Simulation summary

With DFT (r2SCAN), we obtain for HfRh2Au (P4/mmm) (remark: the magnetic order is undecided) a net magnetic moment μ of 0.10 Bohr magnetons per atom.
Calculations on Ba2HfO4 (I4/mmm) with r2SCAN0 yield a net magnetic moment μ of 0.00 Bohr magnetons per atom.
With vdW-DF3-opt2, we obtain for Sc4NCl5 (C2/m) a net magnetic moment μ of 0.00 Bohr magnetons per atom.
With DFT (r2SCAN), we obtain for MgBe2P2 (P-3m1) a net magnetic moment μ of 0.00 Bohr magnetons per atom.
Calculations on Ti2PbSrO6 (Amm2) with DFT (r2SCAN) yield a net magnetic moment μ of 0.00 Bohr magnetons per atom.
With DFT (r2SCAN), we obtain for NiFe3P2 (P-62m) a net magnetic moment μ of 0.00 Bohr magnetons per atom.
Calculations on Ga7Cu2Ir (P4/mnc) with DFT (r2SCAN) yield a net magnetic moment μ of 0.00 Bohr magnetons per atom.
Calculations on InYSe2 (R-3m) with r2SCAN+rVV10 yield a net magnetic moment μ of 0.00 Bohr magnetons per atom.
Calculations on IrTi5 (Cmmm) with DFT (r2SCAN) yield a net magnetic moment μ of 0.00 Bohr magnetons per atom.
Calculations on InBiTe2 (R-3m) with DFT (r2SCAN) yield a net magnetic moment μ of 0.00 Bohr magnetons per atom.
With DFT (r2SCAN), we obtain for In5RhY (P4/mmm) a net magnetic moment μ of 0.00 Bohr magnetons per atom.
Calculations on BeFe2 (I4/mcm) with DFT (r2SCAN) yield a net magnetic moment μ of 1.63 Bohr magnetons per atom.
With r2SCAN+rVV10, we obtain for double perovskite AlSr2SbO6 a net magnetic moment μ of 0.00 Bohr magnetons per atom.
With DFT (r2SCAN), we obtain for Pt3Tl (Pm-3m) a net magnetic moment μ of 0.00 Bohr magnetons per atom.
With DFT (r2SCAN), we obtain for Al10Os2Ca (Cmcm) a net magnetic moment μ of 0.00 Bohr magnetons per atom.
With DFT (r2SCAN), we obtain for CoMnB (Fmmm) a net magnetic moment μ of 0.63 Bohr magnetons per atom.
With r2SCAN+rVV10, we obtain for Ca3Ge2As4 (P2_1/c) a net magnetic moment μ of 0.00 Bohr magnetons per atom.
Calculations on Ga2La2Se (R-3m) with r2SCAN+D4 yield a net magnetic moment μ of 0.00 Bohr magnetons per atom.
With DFT (r2SCAN), we obtain for AlCd3O4 (I-42m) a net magnetic moment μ of 0.00 Bohr magnetons per atom.
Calculations on Cu2Sr4O7 (Cmmm) with r2SCAN+rVV10 yield a net magnetic moment μ of 0.00 Bohr magnetons per atom.
With r2SCANh, we obtain for In5Y3O12 (Ia-3d) a net magnetic moment μ of 0.00 Bohr magnetons per atom.
Calculations on LiTi3N2 (P63/mmc) with DFT (r2SCAN) yield a net magnetic moment μ of 0.00 Bohr magnetons per atom.
With hybrid DFT (HSE06), we obtain for MoZnO4 (P-1) a net magnetic moment μ of 0.00 Bohr magnetons per atom.
With hybrid DFT (HSE06), we obtain for NbNiLiO4 (P4_122) a net magnetic moment μ of 0.00 Bohr magnetons per atom.